Computed values

- ZrCl4 precursor or reactant on an unpassivated monoclinic HfO2(-111) surface, coverage 0.76 per nm², intact: RPBE-D3//r2SCAN+rVV10 (remark: not checked against measurements; partly dissociated, with a bond stretched by over 18%) adsorption energy (negative if bound) -2.52 eV
- compacted amorphous SiO2, one NO molecule, at one cell's lowest site, centred 2.85 Å from the nearest atom of the undisturbed glass, closest contact N to O 2.70 Å: PBE0-D3(BJ) on r2SCAN+rVV10 geometries (remark: not checked against measurements; the glass is a bond-switching model; the search can miss sites where the gas takes an electron or reacts) solution energy (from the free gas, negative if bound) -0.18 eV
- Ge-terminated Si(001)-(2×1), clean apart from the reaction site, with Ge as the top atomic layer, reaction SiH2* → Si* + H2(g) (elimination from an adsorbed fragment; the group's H leaves with one of its own H atoms) bridging the two atoms of one dimer (Ge and Ge), 2.36 nm² cell: HSE06-D3(BJ)//r2SCAN+rVV10 (remark: not checked against measurements; a higher saddle may lie on the way) activation barrier 1.79 eV, reverse barrier (from the adsorbed products) 0.33 eV
- O(2×1)/Mo(110) with threefold-hollow adsorption at θ_O = 0.5, C atom (in C3H7Cl2Si; bonded to 2 H and 2 C) of reacted Si(nPr)Cl3 (split into C3H7Cl2Si (on O) and Cl (on Mo)), coverage 0.89 per nm²: r2SCAN+rVV10 (remark: other products may be lower) shortest bond length C-H 1.09 Å, longest bond length C-H 1.11 Å, shortest bond length C-C 1.52 Å, longest bond length C-C 1.53 Å, height above the adsorbate-free surface's top heavy atom 2.3 Å
- boundary between matrix and twin for (211) twinning in C11b-phase MoSi2: PBEsol (remark: not checked against measurements) grain boundary energy 1.576 J/m²
- low-density a-InGaZnO4 (ρ = 5.53 g/cm³), O atom (bonded to 1 In, 2 Ga and 1 Zn; 3.81 Å from the defect) at interstitial H (charge +1; as a hydroxyl; nearest metals Ga at 2.3 Å, Zn at 2.6 Å, Zn at 2.7 Å, Ga at 2.9 Å and In at 3.1 Å): LAK on r2SCAN geometries (remark: such values missed their lab check; a learned potential made the glass; the sign means little, as η is near 1) quadrupole coupling C_Q of ¹⁷O -2.29 MHz
- reaction Co(iPr-amd)* → Co(CH3CH(CH2)NC(CH3)NCH(CH3)CH3)* + H* on Al/Co-terminated CoAl(110), iPr-amd: N,N'-diisopropylacetamidinate: harmonic transition-state theory on rev-vdW-DF2 (remark: this method missed its lab check on barriers; the program warned about an electronic state) log10 of the forward rate constant in s⁻¹ (200 °C) 7.0, log10 of the forward rate constant in s⁻¹ (300 °C) 8.3, log10 of the forward rate constant in s⁻¹ (400 °C) 9.2, log10 of the backward rate constant in s⁻¹ (300 °C, per site at unit coverages) 4.7
- HfSi (Pnma), off-center Cl on Si's site: PBEsol + defect scattering theory (remark: not checked against measurements; only the initial slope, as a whole at.% may add far less; spin-orbit coupling would change it) residual resistivity in the dilute limit (averaged over directions) 32.6 μΩ cm per at.%
- 4H-silicon carbide, interstitial Zr (Zr_i) diffusion, path: the lowest for long-range travel within one plane, charge 0: PBEsol (remark: a change of spin could lower the barrier; the supercell may bias an open shell's anisotropy; not checked against measurements) lowest principal value of the saddle's elastic dipole less the ground state's orientation average (positive if it expands the crystal) -7.7 eV, middle principal value of the saddle's elastic dipole less the ground state's orientation average (positive if it expands the crystal) -0.7 eV, highest principal value of the saddle's elastic dipole less the ground state's orientation average (positive if it expands the crystal) 6.1 eV
- Si-terminated fluorite NiSi2(111) with one adsorbed H atom per cell, cut with its top layer 0.78 Å above the next (Ni) layer, 151 Å² surface cell: PBEsol + Boltzmann transport (remark: the same calculation in r2SCAN missed its lab check on pure metals) diffuseness 1 - p of electron scattering (share of drift momentum lost, 0 if specular) 0.510, added resistivity times thickness per surface of a thick film 14.45 μΩ cm nm, diffuse-scattering cross-section per defect 1.9 Å², rise in resistivity times thickness over the clean surface's, scaled to one defect per nm² 0.54 μΩ cm nm
- α-alumina (#167), substitutional Ca on the Al site, net spin 2 μB at charge +1 and 1 μB at charge 0: DD-r2SCAN (remark: such barriers missed their lab check, and real ones can be far lower) Marcus capture barrier (hole capture at charge 0) 0.00 eV
- C2H5 on Si-terminated TaSi2(10-12): rev-vdW-DF2 net Bader charge on the adsorbate -0.66 e, work function change on adsorption (one adsorbate per 1.53 nm²) -0.37 eV, highest harmonic wavenumber of the adsorbate 3011 cm-1
- an isolated pair of neutral Ar and Ru atoms, lowest electronic state found, relative to the separate atoms: scalar-relativistic CCSD(T) (remark: not checked against measurements) interaction energy (1.3 Å apart) 32.23 eV, interaction energy (1.4 Å apart) 21.65 eV, interaction energy (1.5 Å apart) 14.60 eV, interaction energy (1.6 Å apart) 9.760 eV, interaction energy (1.8 Å apart) 4.312 eV, interaction energy (2 Å apart) 2.009 eV
- clean (0001) surface of ruthenium, band of the antisymmetric C-H stretch of CH3 bonded to Ru and Si (2 modes per cell) at the reacting site before the step Cl* + SiMe3* → SiMe3Cl (earlier: SiMe3Cl dissociates at its bond to Cl), 1.0 nm² cell: rev-vdW-DF2 (remark: such values missed their lab check in r2SCAN+rVV10) harmonic wavenumber (intensity-weighted mean) 3017 cm-1
- amorphous In-Ga-Zn oxide (In:Ga:Zn = 3:2:1), In atom (neighbours O at 2.04, 2.06, 2.11, 2.22 and 2.36 Å; nearest metal Ga at 3.17 Å; 2.56 Å from the defect) at an O vacancy (charge +1; the missing O was bonded to 1 In, 1 Ga and 1 Zn; nearest metals Ga at 1.9 Å, Zn at 2.5 Å, In at 2.6 Å, In at 3.1 Å and Ga at 3.4 Å): HSE06 on r2SCAN geometries (remark: a learned potential made the glass; it may ionize in a larger cell; this form is never the stable one in HSE06) net s spin on the atom (in its PAW sphere) 0.004 electrons, net p spin on the atom (in its PAW sphere) 0.001 electrons, net d spin on the atom (in its PAW sphere) 0.000 electrons
- gas-phase ion-pair dissociation e⁻ + SiF3(OAc) → SiF2(OAc)⁺ + F⁻ + e⁻: B2GP-PLYP-D3(BJ)//ωB97X-D3(BJ) (remark: not checked against measurements) thermochemical threshold energy at 0 K 10.06 eV